{"compound": "tetragonal GaAl4N5", "space_group": "I-4", "system": "+3% uniaxial strain along [110]", "method": "G0W0+BSE", "refractive index at 589 nm with excitons": 2.263}
{"compound": "rhombohedral CdHfO3", "space_group": "R-3", "method": "HSE06+BSE", "refractive index at 589 nm with excitons": 2.185}
{"compound": "cubic PtN2", "space_group": "Pa-3", "system": "+1% uniaxial strain along [001]", "method": "HSE06+BSE", "refractive index at 589 nm with excitons": 4.733}
{"compound": "monoclinic LaHO2", "space_group": "P2_1/m", "method": "HSE06+BSE", "refractive index at 589 nm with excitons": 2.005, "experimental value": "refractive index 1.798 (at 589 nm, mean index, hydrothermally grown)"}
{"compound": "cubic MgZnAl4O8", "space_group": "F-43m", "system": "at 8 GPa", "method": "HSE06+BSE", "refractive index at 589 nm with excitons": 1.781}
{"compound": "rhombohedral Ba2LaTaO6", "space_group": "R-3", "system": "-1.5% biaxial strain in the (11-20) plane", "method": "HSE06+BSE", "remark": "doubtful", "refractive index at 589 nm with excitons": 2.192}
{"compound": "Ca2SnO4", "space_group": "I4/mmm", "method": "HSE06+BSE", "refractive index at 589 nm with excitons": 2.027}
{"compound": "rhombohedral MgLa2SiO6", "space_group": "R-3", "system": "-3.6% biaxial strain in the (0001) plane", "method": "HSE06+BSE", "refractive index at 589 nm with excitons": 2.157}
{"compound": "tetragonal HfZrSnO6", "space_group": "I4mm", "method": "HSE06+BSE", "refractive index at 589 nm with excitons": 2.273}
{"compound": "H4Hg2As2BrCl", "space_group": "Pmm2", "method": "HSE06+BSE", "refractive index at 589 nm with excitons": 2.503}
{"compound": "monoclinic CdAl2O4", "space_group": "P2_1/m", "method": "HSE06+BSE", "refractive index at 589 nm with excitons": 1.894}
{"compound": "GaAlO3", "space_group": "Cmcm", "method": "HSE06+BSE", "refractive index at 589 nm with excitons": 1.994}
{"compound": "SbOCl", "space_group": "P4/nmm", "method": "HSE06+BSE", "refractive index at 589 nm with excitons": 2.785}
{"compound": "BeTe", "space_group": "F-43m", "system": "+2.25% shear strain between [110] and [001]", "method": "HSE06+BSE", "refractive index at 589 nm with excitons": 3.017, "experimental value": "unstrained BeTe (F-43m): refractive index 2.65 (at 589 nm)"}
{"compound": "tetragonal MgAl2GeN4", "space_group": "I-42m", "method": "HSE06+BSE", "refractive index at 589 nm with excitons": 2.259}
{"compound": "ilmenite-type MgSiO3", "method": "HSE06+BSE", "refractive index at 589 nm with excitons": 1.790, "experimental value": "MgSiO3 (enstatite): refractive index 1.66 (at 589 nm, single listed value)"}
{"compound": "GeH2Br2", "space_group": "C2/m", "system": "on the lattice of GeH2Cl2", "method": "HSE06+BSE", "refractive index at 589 nm with excitons": 2.599}
{"compound": "cubic SrCaY4O8", "space_group": "F-43m", "system": "-2.4% biaxial strain in the (001) plane", "method": "HSE06+BSE", "refractive index at 589 nm with excitons": 1.988}
{"compound": "trigonal Ga2SiGeO6", "space_group": "P31m", "system": "at 12 GPa", "method": "HSE06+BSE", "refractive index at 589 nm with excitons": 1.920}
{"compound": "KYO2", "space_group": "P63/mmc", "method": "G0W0+BSE", "refractive index at 589 nm with excitons": 1.984}
{"compound": "BaAl2O4", "space_group": "P6322", "system": "+2.4% uniaxial strain along [0001]", "method": "HSE06+BSE", "refractive index at 589 nm with excitons": 1.792, "experimental value": "unstrained BaAl2O4 (P63): refractive index 1.683 (at 589 nm)"}
{"compound": "orthorhombic ZnSiN2", "space_group": "Pna2_1", "system": "+3% shear strain between [001] and [100]", "method": "HSE06+BSE", "refractive index at 589 nm with excitons": 2.299, "experimental value": "ZnSiN2 (Pna21): refractive index 2.205 (film, at 676.4 nm, along c, TE max guided mode, assumed to be n_z)"}
{"compound": "cubic LaGaO3", "space_group": "Pm-3m", "method": "HSE06+BSE", "refractive index at 589 nm with excitons": 2.247}
{"compound": "orthorhombic SrPbSnO4", "space_group": "Cmcm", "method": "evGW0+BSE", "refractive index at 589 nm with excitons": 2.535}
{"compound": "YLuAl2O6", "space_group": "P-3m1", "system": "-1% uniaxial strain along [1-100]", "method": "HSE06+BSE", "refractive index at 589 nm with excitons": 1.979}
{"compound": "AlBN2", "space_group": "R3m", "system": "on the lattice of GaBN2", "method": "G0W0+BSE", "refractive index at 589 nm with excitons": 2.204}
{"compound": "La2Y3LuO9", "space_group": "P3m1", "method": "HSE06+BSE", "refractive index at 589 nm with excitons": 2.146}
{"compound": "ilmenite-type MgGeO3", "system": "+1% uniaxial strain along [0001], other dimensions held", "method": "HSE06+BSE", "refractive index at 589 nm with excitons": 1.926, "experimental value": "unstrained MgGeO3 (phase not stated): refractive index 1.759 (at 589 nm, greatest principal value)"}
{"compound": "cubic Cs3SO4H", "space_group": "P-43m", "method": "HSE06+BSE", "refractive index at 589 nm with excitons": 1.771}
{"compound": "monoclinic MgBeZn4S6", "space_group": "Cm", "system": "-1% uniaxial strain along [100]", "method": "G0W0+BSE", "refractive index at 589 nm with excitons": 2.412}
{"compound": "trigonal SrPbZn2O2S2", "space_group": "P3m1", "method": "HSE06+BSE", "refractive index at 589 nm with excitons": 2.667}
{"compound": "C20H20S2", "space_group": "P-1", "system": "at 2 GPa", "method": "G0W0+BSE", "refractive index at 589 nm with excitons": 1.934}